Q: What does r2SCAN with HSE06 band edges give for TaN on CdZnTe2(110) (remark: this method failed a lab check: a barrier's change between two contacts on one III–V crystal; this method failed a lab check: a barrier's change between two nitrides or other such compounds on Si or Ge)?
A: The electron barrier is 0.643 eV and the hole barrier is 0.833 eV.

Q: What does r2SCAN+rVV10 with HSE06 band edges give for P42/nmc ZrO2(100) on Pna21 ZnGeN2(010)?
A: The valence offset (film less substrate) is -1.80 eV and the conduction offset (film less substrate) is 0.626 eV.

Task: estimate the DFT (LDA) result for the (201) surface of ZrNi3Be2 (Cmmm) (no spin).
Answer: surface energy 2.50 J/m2

Task: estimate the DFT-r2SCAN result for V2CoOs (P4/mmm).
Answer: formation energy -0.28 eV/atom

Task: estimate the r2SCAN+rVV10 result for C2/m Ga2O3(100) on Pnma Mg2SiO4(100).
Answer: work of separation 1.22 J/m², shortest distance across 1.93 Å and interface dipole 1.30 eV

Q: What does r2SCAN+rVV10 with HSE06 band edges give for a film of NiSb(10-10) on Ta3N5(001) (remark: this method failed a lab check: a barrier's change between two metals on one substrate)?
A: The electron barrier is 0.391 eV and the hole barrier is 1.84 eV.

Task: estimate the r2SCAN+rVV10 result for the CaF2(110)/CaTiO3(001) interface.
Answer: work of separation 1.02 J/m², shortest distance across 2.26 Å and interface dipole -0.661 eV

Q: What does r2SCAN+rVV10 with HSE06 band edges give for Imm2 SrSi6N8(010) on Fd-3m C(100)?
A: The valence offset (film less substrate) is -1.19 eV and the conduction offset (film less substrate) is -2.05 eV.

Task: estimate the r2SCAN+rVV10 result for the Ta3Al2C(100)/LiCl(100) interface.
Answer: shortest distance across 2.15 Å and interface dipole 1.25 eV

Q: What does r2SCAN+rVV10 with HSE06 band edges give for the SbI3(0001)/MgBr2(0001) heterojunction?
A: The valence offset (film less substrate) is 1.67 eV and the conduction offset (film less substrate) is -1.60 eV.

Task: estimate the r2SCAN+rVV10 result for the Bi2O2Se(101)/PbTi3O7(001) interface.
Answer: work of separation 1.12 J/m², shortest distance across 1.89 Å and interface dipole -1.87 eV

Task: estimate the r2SCAN+rVV10 with HSE06 band edges result for a film of LiPb(01-12) on Ta2O5(100) (remark: this method failed a lab check: a barrier's change between two metals on one substrate).
Answer: electron barrier 0.269 eV and hole barrier 4.42 eV

Task: estimate the DFT-r2SCAN result for tetragonal ErCo2B2 (I4/mmm).
Answer: volume 11.4 Å³/atom

Q: What does r2SCAN+rVV10 with HSE06 band edges give for the AlGaAs2(112) [zincblende (110)]/RbLaO2(10-14) heterojunction?
A: The valence offset (film less substrate) is 1.25 eV and the conduction offset (film less substrate) is -1.74 eV.

Q: What does r2SCAN+rVV10 give for the SnF4(001)/Ga2AsP(100) [zincblende (110)] interface, fit 2?
A: The work of separation is 0.227 J/m², the shortest distance across is 2.18 Å and the interface dipole is 1.79 eV.

Task: estimate the DFT-HSE06 result for orthorhombic Mg2Zn2InNS4 (Pca2_1).
Answer: calculated least direct gap 2.45 eV and calculated band gap with spin-orbit coupling 2.43 eV

Task: estimate the DFT-r2SCAN result for the (11-2) surface of TaW4 (C2/m).
Answer: work function 4.79 eV

Q: What does r2SCAN+rVV10 give for Fm-3m Li2O(111) on P63/mmc WSe2(0001)?
A: The work of separation is 0.361 J/m², the shortest distance across is 3.12 Å and the interface dipole is -0.617 eV.

Q: What does DFT-r2SCAN give for the TiGe2/ZnTe(001) interface?
A: The interface energy is 0.981 J/m².

Task: estimate the r2SCAN+rVV10 result for the AlSb(111)B/KErTe2(0001) interface, fit 2.
Answer: work of separation 0.659 J/m², shortest distance across 2.69 Å and interface dipole 3.01 eV

Task: estimate the r2SCAN+rVV10 result for Cmm2 V2MoO8(010) on P-3m1 SnS2(0001).
Answer: work of separation 0.123 J/m², shortest distance across 3.02 Å and interface dipole 0.564 eV

Q: What does r2SCAN+rVV10 with HSE06 band edges give for a film of LaBi(100) on hexagonal CdS(10-10) (remark: this method failed a lab check: a barrier's change between two metals on one substrate)?
A: The electron barrier is 0.207 eV and the hole barrier is 1.98 eV.

Task: estimate the r2SCAN+rVV10 result for bilayer SnSe2.
Answer: normal stiffness 42.5 GPa/nm, shear stiffness 15.9 GPa/nm and gap between the layers' outermost nuclei 3.09 Å

Q: What does r2SCAN+rVV10 give for orthorhombic Cd3InNS3 (Pmn2_1)?
A: The bulk modulus is 74 GPa.

Task: estimate the r2SCAN+rVV10 with HSE06 band edges result for the SnS(100)/TlF(100) heterojunction.
Answer: valence offset (film less substrate) 1.52 eV and conduction offset (film less substrate) -0.742 eV

Q: What does r2SCAN+rVV10 give for monolayer SnS2 on Ti(11-20) (remark: the sheet didn't stay whole)?
A: The unrelaxed work of separation is 10.5 J/m², the spacing is 0.743 Å, the work function of the contact is 3.27 eV and the change of vacuum level on adding the sheet is 1.89 eV.

Q: What does DFT-r2SCAN give for amorphous La0.5Y0.5O0.91N0.39 on 4H-SiC (remark: a learned potential made the glass)?
A: The insulator density is 5.47 g/cm³ and the insulator's optical permittivity is 4.82.

Task: estimate the HSE06 with spin–orbit coupling result for the GaSb/InP interface, coherently strained to (001)-oriented InAs0.0625P0.9375.
Answer: electron barrier from the first layer into the second -0.544 eV, hole barrier from the first layer into the second 1.25 eV, calculated first layer's gap 0.658 eV and calculated second layer's gap 1.36 eV

Task: estimate the r2SCAN+rVV10 result for the Xe(111)/Ag2ZnSiS4(010) interface.
Answer: work of separation 0.173 J/m², shortest distance across 3.84 Å and interface dipole -0.184 eV

Q: What does r2SCAN+rVV10 give for P42/mnm RuO2(110) on I41/amd Mo2N(001)?
A: The work of separation is 3.17 J/m², the shortest distance across is 2.04 Å and the contact potential is 2.00 eV.

Task: estimate the r2SCAN+rVV10 result for rhombohedral Ti3CN (R3m).
Answer: formation energy -1.31 eV/atom

Q: What does DFT-r2SCAN give for IrPtBe2 (Fm-3m)?
A: The volume is 11.0 Å³/atom.